First-principles data

ordered Mg0.2Cd0.8Se (space group R3m) by r2SCAN+rVV10 and r2SCAN → square of the largest thickness-shear coupling factor k 2.8 %, maximum effective transverse piezoelectric coefficient e31,f 0.25 C/m², largest piezoelectric energy harvesting (PEH) figure of merit 0.8 GPa
La13Gd3O24 (space group C2) by r2SCAN and HSE06 → square of the largest thickness-shear coupling factor k 0.0 %, maximum effective transverse piezoelectric coefficient e31,f 0.04 C/m², largest piezoelectric energy harvesting (PEH) figure of merit 0.01 GPa
CrBaAsO6 (space group P312) by r2SCAN+U and HSE06 → square of the largest thickness-shear coupling factor k 0.0 %, maximum effective transverse piezoelectric coefficient e31,f 0.09 C/m², largest piezoelectric energy harvesting (PEH) figure of merit 0.06 GPa
CrSnGeO6 (space group P42nm) by r2SCAN+U and HSE06 → square of the largest thickness-shear coupling factor k 17.3 %, maximum effective transverse piezoelectric coefficient e31,f 2.58 C/m², largest piezoelectric energy harvesting (PEH) figure of merit 25.5 GPa
chalcopyrite CuInS2 (space group I-42d) by r2SCAN → square of the largest thickness-shear coupling factor k 1.6 %, maximum effective transverse piezoelectric coefficient e31,f 0.31 C/m², largest piezoelectric energy harvesting (PEH) figure of merit 0.9 GPa
BeZnSe2 (space group Pmc21) by r2SCAN → square of the largest thickness-shear coupling factor k 0.0 %, maximum effective transverse piezoelectric coefficient e31,f 0.06 C/m², largest piezoelectric energy harvesting (PEH) figure of merit 0.04 GPa
ordered Mg0.2Cd0.8Te (space group I-4m2) by r2SCAN+rVV10 and r2SCAN → square of the largest thickness-shear coupling factor k 0.7 %, maximum effective transverse piezoelectric coefficient e31,f 0.11 C/m², largest piezoelectric energy harvesting (PEH) figure of merit 0.2 GPa
RhFeSrO6 (space group P312) by r2SCAN+U and HSE06 → square of the largest thickness-shear coupling factor k 0.5 %, maximum effective transverse piezoelectric coefficient e31,f 0.32 C/m², largest piezoelectric energy harvesting (PEH) figure of merit 0.55 GPa
Li8N2Se (space group I41md) by r2SCAN → square of the largest thickness-shear coupling factor k 6.0 %, maximum effective transverse piezoelectric coefficient e31,f 0.64 C/m², largest piezoelectric energy harvesting (PEH) figure of merit 2.4 GPa
MnSc2VO6 (space group P1) by r2SCAN+U and HSE06 → square of the largest thickness-shear coupling factor k 3.8 %, maximum effective transverse piezoelectric coefficient e31,f 0.90 C/m², largest piezoelectric energy harvesting (PEH) figure of merit 4.0 GPa
AgCdAlTe3 (space group Cm) by r2SCAN+rVV10 and r2SCAN → square of the largest thickness-shear coupling factor k 0.8 %, maximum effective transverse piezoelectric coefficient e31,f 0.14 C/m², largest piezoelectric energy harvesting (PEH) figure of merit 0.2 GPa
copper(I) tetracyanoborate (CuBC4N4) (space group P-43m) by r2SCAN → square of the largest thickness-shear coupling factor k 3.5 %, maximum effective transverse piezoelectric coefficient e31,f 0.15 C/m², largest piezoelectric energy harvesting (PEH) figure of merit 0.8 GPa
ZnCaSrN2 (space group I4mm) by r2SCAN → square of the largest thickness-shear coupling factor k 1.3 %, maximum effective transverse piezoelectric coefficient e31,f 0.49 C/m², largest piezoelectric energy harvesting (PEH) figure of merit 1.8 GPa
CaAl2SiO6 (space group Cc) by r2SCAN → square of the largest thickness-shear coupling factor k 1.0 %, maximum effective transverse piezoelectric coefficient e31,f 0.33 C/m², largest piezoelectric energy harvesting (PEH) figure of merit 1.4 GPa
ordered W0.5Mo0.5Se1.5S0.5 (space group P-6m2) by r2SCAN+rVV10 and r2SCAN → square of the largest thickness-shear coupling factor k 0.1 %, maximum effective transverse piezoelectric coefficient e31,f 0.11 C/m², largest piezoelectric energy harvesting (PEH) figure of merit 0.09 GPa
CdSiAsP (space group I212121) by r2SCAN → square of the largest thickness-shear coupling factor k 0.4 %, maximum effective transverse piezoelectric coefficient e31,f 0.16 C/m², largest piezoelectric energy harvesting (PEH) figure of merit 0.2 GPa